Simulation summary

PBEsol predicts that NaBC(11-20) (P63/mmc, hexagonal) (8.4 Å thick film) has an electron affinity of 1.91 eV.
HSE06 predicts that TlFe2Se2(100) (I4/mmm, tetragonal) (3.6 Å thick film) (remark: doubtful) has an electron affinity of 3.32 eV.
HSEsol predicts that the (001) surface of CsZnBr3 (C2/m) (17.4 Å film) has an electron affinity of 2.13 eV.
r2SCAN+SOC predicts that the (11-20) surface plane of yttrium fluoroselenide (YSeF) (P63/mmc, hexagonal) (5.9 Å thick film) has an electron affinity of 3.29 eV.
mBEEF predicts that the (11-20) surface plane of potassium azide (KN3) (R-3m, rhombohedral) (10.3 Å thick film) has an electron affinity of 1.06 eV.
HSE12s predicts that RhKF6(11-20) (R-3, rhombohedral) (7.5 Å thick film) has an electron affinity of 7.93 eV.
PBEsol gives the (001) surface plane of zinc diarsenide (ZnAs2) (P43212, tetragonal) (4.8 Å thick film) an electron affinity of 3.65 eV.
PBEsol gives the (110) surface of AlN (P42/mnm) (13.1 Å film) an electron affinity of 3.42 eV. When AlN (P63mc) is measured, the electron affinity is 1.9 eV.
PBEsol predicts that the (001) surface of LiTlHgTe2 (C2/m) (9.1 Å film) has an electron affinity of 3.61 eV.
PBEsol gives Al3InAs3Sb(010) (Cm, monoclinic) (8.3 Å thick film) an electron affinity of 4.20 eV.
MVS predicts that a sheet of W2SeTe3 (Cm) (1 layer) (remark: doubtful) has an electron affinity of 3.60 eV.
r2SCAN+rVV10 gives the (100) surface of LiAgMoO4 (I-4) (7.6 Å film) an electron affinity of 3.87 eV.
WC gives CuLaO3(010) (Pbcm, orthorhombic) (19.0 Å thick film) an electron affinity of 4.17 eV.
r2SCAN+rVV10 gives Pb2SSe(100) (Fmmm, orthorhombic) (10.6 Å thick film) an electron affinity of 4.30 eV.
HISS gives the (010) surface of PbN3Br (Pnma) (4.2 Å film) an electron affinity of 3.09 eV.
r²SCAN predicts that CaH2PbO2Br2(010) (Cm, monoclinic) (5.8 Å thick film) has an electron affinity of 3.03 eV.
HSE12s predicts that a 2D sheet of Zr2HfS3Te3 (P1, triclinic) (number of layers: 1) (remark: doubtful: this k-mesh is coarse for a metal) has an electron affinity of 4.94 eV.
HSE06 gives HgCd4S4Te(100) (Imm2, orthorhombic) (8.5 Å thick film) an electron affinity of 4.11 eV.
HSE06 predicts that the (001) surface of Ag2S (P212121) (10.6 Å film) has an electron affinity of 5.10 eV. Experiment gives Ag2S (P21/c) an electron affinity of 3.66 eV.
HSE06 gives the (110) surface of Cd2OSe (I-42d) (7.9 Å film) an electron affinity of 4.40 eV.
WC predicts that K3F2Br(100) (Immm, orthorhombic) (6.4 Å thick film) has an electron affinity of 0.74 eV.
HSE06 gives Al_Ga (site 3 of 3) in a sheet of Ga3InSe4 (site fraction 1/12) (remark: doubtful) an electron affinity of 3.77 eV.
PBEsol+D3(BJ) gives the (110) surface plane of calcium squarate (CaC4O4) (I41/amd, tetragonal) (9.7 Å thick film) an electron affinity of 3.29 eV.
LDA+U gives a sheet of PuBr3 (Cmcm) (1 layer) an electron affinity of 5.21 eV.
HSE06 predicts that ZnMg2O3(010) (Cmmm, orthorhombic) (19.1 Å thick film) has an electron affinity of 2.01 eV.
r²SCAN gives the (10-10) surface plane of zinc hexafluorostannate (ZnSnF6) (R-3, rhombohedral) (7.6 Å thick film) an electron affinity of 5.84 eV.
r²SCAN predicts that AlInSbAs(11-20) (P3m1, trigonal) (8.6 Å thick film) has an electron affinity of 3.81 eV.
LAK predicts that the (001) surface of TlCl (Fm-3m) (19.0 Å film) has an electron affinity of 2.60 eV.
HISS+SOC gives Cu2SrSe2(10-11) (P-3m1, trigonal) (9.5 Å thick film) an electron affinity of 2.24 eV.
PBEsol gives the (100) surface plane of dicalcium plumbide (Ca2Pb) (Pnma, orthorhombic) (14.7 Å thick film) an electron affinity of 2.54 eV.
MGGAC gives ZnSnGe2O6(010) (C2/c, monoclinic) (10.2 Å thick film) an electron affinity of 3.98 eV.
LDA gives In2AgSbTe2(110) (Cmc21, orthorhombic) (13.7 Å thick film) an electron affinity of 4.38 eV.